crystal & symmetry & theory & remark & result \\
\hline
NaLiHgSe2 & C2/m & r2SCAN + SOC & - & valence-band spin splitting Δ_v 0.00 meV; spin-splitting parameter α of the valence band 0.00 eV Å; conduction band spin-splitting energy 0.00 meV; k-linear conduction-band spin-splitting coefficient 0.00 eV Å \\
CsHTe & Amm2 & r2SCAN+rVV10 & - & H–H nearest-neighbor distance 0.75 Å; Te–Te nearest-neighbor distance 2.81 Å; nearest-neighbour bond length d(Cs–H) 3.24 Å \\
monoclinic Ca₃Ag₄Zn₄ & No. 12 & r²SCAN & - & average Bader charge of Ca 1.41 e; average Bader charge of Ag -0.88 e; average Bader charge of Zn -0.18 e \\
orthorhombic CsCF₅ & No. 38 & r²SCAN & - & energy separation between the two highest valence bands 0.32 eV \\
tetragonal CoPt₅As & No. 123 & r²SCAN & - & Co 3d orbital occupancy per atom 7.5; occupied Co 3d band center relative to the Fermi level -2.91 eV; Pt 5d orbital occupancy per atom 9.0; occupied Pt 5d band center relative to the Fermi level -3.39 eV; As 4s orbital occupancy per atom 1.6; occupied As 4s band center relative to the Fermi level -12.67 eV \\
Sr4Zn2In & R-3m & r²SCAN & - & elastic constant C11 39.6 GPa; elastic constant C12 18.5 GPa; elastic constant C13 8.8 GPa; elastic constant C33 39.6 GPa; elastic constant C44 14.6 GPa; elastic constant C14 -0.9 GPa \\
tetragonal LaPt₂GaSi & No. 129 & r²SCAN & - & intensity reflection coefficient at 450 nm 45 %; intensity reflection coefficient at 550 nm 47 %; intensity reflection coefficient at 633 nm 52 %; intensity reflection coefficient at 650 nm 53 % \\
hexagonal ScNb₂B₆ & No. 191 & r²SCAN & - & modulus of rigidity 236 GPa; modulus of elasticity in tension 546 GPa; Poisson's ratio (μ) 0.16; calculated density 5.83 g/cc; inverse volume compressibility 263 GPa; universal anisotropy factor A_U 0.18 \\
Ta2WRu & Fm-3m & r²SCAN & metallic, and in good metals electrons carry most of the heat & B/G 2.07; v_l 5.16 km s⁻¹; v_t 2.80 km s⁻¹; v_m 3.12 km s⁻¹; Debye temperature θ_D 367 K; amorphous limit of the lattice thermal conductivity 0.93 W m-1 K-1 \\
tetragonal Sc₅Ru₄Pt & No. 123 & r²SCAN & - & average interband contribution to Im(ε) in the 800–2500 nm range 18 \\
monoclinic FrFe₂Br₈ & No. 12 & r2SCAN+U+rVV10 & - & magnetic moment 0.00 Bohr magnetons per atom \\
LaAuGa6 & P4/mmm & r²SCAN & - & total DOS at the Fermi energy calculated with SOC 0.22 per eV per atom \\